compound; space group; system; theory; remark; result
Ba2SnTiO6; Fm-3m, no. 225; -1% axial strain in the [001] direction; MACE-MPA-0 (machine-learned potential); -; "energy relative to the unstrained cell 0.935 meV/atom; uniaxial stress, positive in tension -2.210 GPa"
Zr2Mo2C3Si; P63mc; -3% uniaxial strain along [0001], other dimensions held; PET-MAD-S 1.6 (machine-learned potential); -; "energy relative to the unstrained cell 10.53 meV/atom; uniaxial stress, positive in tension -9.022 GPa"
MnFeGe; P63/mmc, no. 194; ε_biax = +1% in the (0001) plane, all other strains zero; CHGNet 0.3.0 (machine-learned potential); -; "energy relative to the unstrained cell 3.227 meV/atom; mean in-plane stress, positive in tension 3.922 GPa"
SnSiO4; Pmn21, no. 31; ε_biax = +2.4% in the (001) plane, all other strains zero; DFT (PBE); -; "energy relative to the unstrained cell 17.02 meV/atom; mean in-plane stress, positive in tension 10.98 GPa"
InAl3NAs3; Cm, no. 8; ε_biax = +3% in the (001) plane, all other strains zero; CHGNet 0.3.0 (machine-learned potential); -; "energy relative to the unstrained cell 13.15 meV/atom; mean in-plane stress, positive in tension 3.136 GPa"
Ru2Cu5Al5; R3, no. 146; (0001)-plane biaxial strain: +2%; PET-OMat-S (machine-learned potential); -; "energy relative to the unstrained cell 7.202 meV/atom; mean in-plane stress, positive in tension 3.959 GPa"
Zn5S3Te2; R3m; -3% uniaxial strain along [11-20]; DFT (PBEsol); -; "energy relative to the unstrained cell 5.878 meV/atom; uniaxial stress, positive in tension -2.543 GPa"
MnVNP; Cc, no. 9; (001)-plane biaxial strain: +1.6%; MACE-MPA-0 (machine-learned potential); -; "energy relative to the unstrained cell 3.063 meV/atom; mean in-plane stress, positive in tension 2.772 GPa"
CaCu5-type LaNi5; -; (0001)-plane biaxial strain: -1.6%; PET-OMat-S (machine-learned potential); -; "energy relative to the unstrained cell 5.515 meV/atom; mean in-plane stress, positive in tension -3.998 GPa"
ScB12; Fm-3m; -0.75% biaxial strain in the (110) plane; PET-MAD-S 1.6 (machine-learned potential); -; "energy relative to the unstrained cell 1.480 meV/atom; mean in-plane stress, positive in tension -4.179 GPa"
otavite (CdCO3); -; ε_biax = -3.6% in the (10-10) plane, all other strains zero; DFT (PBE); -; "energy relative to the unstrained cell 22.69 meV/atom; mean in-plane stress, positive in tension -8.651 GPa"
PtS2; P-3m1; +2% biaxial strain in the (0001) plane; PET-MAD-S 1.6+D3(BJ) (machine-learned potential); doubtful: it relaxed to a cell whose proportions differ from the given one's by over 8%; "energy relative to the unstrained cell 8.437 meV/atom; mean in-plane stress, positive in tension 3.711 GPa"
TaNb7C8; P2/m, no. 10; (001)-plane biaxial strain: +2%; PET-OMat-S (machine-learned potential); -; "energy relative to the unstrained cell 12.81 meV/atom; mean in-plane stress, positive in tension 9.053 GPa"
Rb2NiTe2; Immm, no. 71; +2% [010] uniaxial strain, lateral dimensions fixed; AM05; -; "energy relative to the unstrained cell 1.302 meV/atom; uniaxial stress, positive in tension 0.626 GPa"
HfGeSi2O8; I-4m2, no. 119; ε_biax = -3% in the (001) plane, all other strains zero; DFT (PBEsol); doubtful; energy relative to the unstrained cell 30.90 meV/atom
Si3Ge2Sn; Imm2; -0.5% biaxial strain in the (001) plane; PET-OMat-S (machine-learned potential); -; "energy relative to the unstrained cell 0.409 meV/atom; mean in-plane stress, positive in tension -0.554 GPa"